Calculated properties

At the transition-state theory on rev-vdW-DF2//r2SCAN+rVV10 level, the reaction Ru(C6H6)(chd) → C12H13Ru* + H* (by C-H scission; Ru(C6H6)(chd) = (benzene)(1,3-cyclohexadiene)ruthenium) at a full inhibitor layer of acetylacetone (enol) (bound by Hacac → C5H7O2* + ½ H2; 2.5 per nm²) on clean (0001) facet of Ru (1.57 nm² cell, gas at 10 Pa) (remark: not checked against measurements; an unconfirmed saddle; the inhibitors move aside, over an unknown barrier; with estimated vibrations) shows a Arrhenius activation energy of the reaction from the adsorbed state (250 °C) of 0.93 eV, a log10 of the rate constant of the reaction from the adsorbed state in s⁻¹ (250 °C) of 3.9, a log10 of the reverse rate constant in s⁻¹ (250 °C) of 11.8 and a log10 of the reaction probability per collision (250 °C) of -7.8.

At the transition-state theory on ωB97M-V//r2SCAN+rVV10 level, the reaction O-H* + MoCp2H2 → O-MoH(C5H5)2* + H2 (MoCp2H2 = bis(cyclopentadienyl)dihydridomolybdenum) at a full inhibitor layer of bis(dimethylamino)dimethylsilane (bound by SiMe2(NMe2)2 + H* → SiC4H12N* + C2H7N; 2.1 per nm²), less one molecule per cell, on amorphous SiO$_2$ surface with an OH density of 4.1 nm⁻² (1.45 nm² cell, gas at 10 Pa) (remark: not checked against measurements; a spectator ligand has slipped on or left its metal; includes a rearrangement of the surface; one patch of a glass that a learned potential made; the reference layer relaxed to a lower form; the slab has a lower form; with estimated vibrations) shows a Arrhenius activation energy of the reaction from the adsorbed state (250 °C) of 2.74 eV, a log10 of the rate constant of the reaction from the adsorbed state in s⁻¹ (250 °C) of -13.6, a log10 of the reverse rate constant in s⁻¹ (250 °C) of -11.1 and a log10 of the reaction probability per collision (250 °C) of -23.3.

According to transition-state theory on HSE06-D3(BJ)//r2SCAN+rVV10, the reaction Hf(NEtMe)4 → HfC12H32N4(H)* (in which the surface's O-H bond parts, with what it took from the surface in brackets; Hf(NEtMe)4 = tetrakis(ethylmethylamido)hafnium) at a full inhibitor layer of (dimethylamino)trimethylsilane (bound by SiMe3(NMe2) + H* → SiC3H9* + C2H7N; 2.5 per nm²) on amorphous HfO2 with 6.7 OH per nm² (1.19 nm² cell, gas at 10 Pa) (remark: not checked against measurements; an unconfirmed saddle; one patch of a glass that a learned potential made; with estimated vibrations) has a Arrhenius activation energy of the reaction from the adsorbed state (250 °C) of 0.68 eV, a log10 of the rate constant of the reaction from the adsorbed state in s⁻¹ (250 °C) of 6.0 and a log10 of the forward rate per site in s⁻¹, ignoring the reverse reaction (250 °C) of -1.3.

According to transition-state theory on r2SCAN+rVV10, the reaction N-H* + MoO2Cl2 → N-MoO2Cl* + HCl at a full inhibitor layer of CF3C2H4SH (bound by CF3C2H4SH + NH2* → C3H4SF3* + NH3; 3.4 per nm²), less one molecule per cell, on amorphous Si3N4 with 4.3 NH2 and 4.3 NH per nm² (1.16 nm² cell, gas at 10 Pa) (remark: not checked against measurements; a lower path may exist; its edge-sharing tetrahedra may be unusually reactive; one patch of a glass that a learned potential made; the reference layer relaxed to a lower form; the slab has a lower form; with estimated vibrations) has a Arrhenius activation energy of the reaction from the adsorbed state (400 °C) of 1.04 eV, a log10 of the prefactor of the reaction from the adsorbed state in s⁻¹ (400 °C) of 13.2, a log10 of the rate constant of the reaction from the adsorbed state in s⁻¹ (400 °C) of 5.4, a log10 of the reverse rate constant in s⁻¹ (400 °C) of 11.4 and a log10 of the reaction probability per collision (400 °C) of -6.5.